We ran HSE06 on Ag5Cu (Pmmm) and found that its formation energy is 0.0 eV per atom.
We ran PBEsol on Mo6Sn2O (Fm-3m) and found that its formation energy is -0.1 eV per atom.
We ran HSE06 on AlB2-type ScZn2 and found that its atomic volume is 18 A^3/atom.
When GaAlB2P4 (Amm2) is calculated with PBEsol+D3(BJ) (remark: without LO-TO splitting), the highest Γ-point phonon frequency is 683 cm⁻¹.
When BaGa3Si (I4mm) is calculated with TM, the DOS within ~0.4 eV of EF is 0.255 states/eV per atom.
When Ag3AuTeSe (R3) is calculated with revTPSS, the atomic volume is 23 A^3/atom.
We ran PBEsol on GaAl2N3 (Immm) (+0.75% isotropic strain within the (010) plane) and found that its elastic strain energy is 1.156 meV atom⁻¹ and its average in-plane stress (tensile positive) is 3.114 GPa.
When Ni3SbSn2 (P6/mmm) is calculated with N12, the formation energy is -0.4 eV per atom.
We ran r²SCAN on BaNi3Cu2 (P6/mmm) and found that its DOS within ~0.2 eV of EF is 0.843 states/eV per atom, its free-carrier plasma energy averaged over all directions is 2.724 eV, its in-plane Drude plasma frequency is 2.623 eV, its free-carrier plasma energy in the c direction is 2.914 eV, its directionally averaged resistivity–mean free path product is 19.90 10⁻¹⁶ Ω m² and its bulk resistivity × MFP, basal plane is 18.84 10⁻¹⁶ Ω m².
We ran HSE06 on Cd2SnSiAsSb3 (P1) and found that its orientationally averaged effective hole mass (harmonic average) is 0.093 mₑ and its mixing energy relative to Cd2Sn2AsSb3 and Cd2Si2AsSb3 in the C2 structure is 2.183 meV atom⁻¹.
We ran r²SCAN on Hf4C2AsTe (P-6m2) and found that its electrical resistivity at 300 K is 32 micro-ohm cm.
When Zn2PtO4 (Cmmm) is calculated with r²SCAN, the electron effective mass is 0.31 mₑ.